Calculated properties

tetragonal AuZrSc4 (space group P4/mmm) was studied in DFT-HSE06, where its mean atomic volume equals 23.3 Å³ per atom.
Within DFT-PBEsol, tetragonal RhNb2Ta3 (space group P4/mmm) (biaxial ε_∥ = +1.5%, (001) plane) is found to have a mean atomic volume of 17.1 Å³ per atom.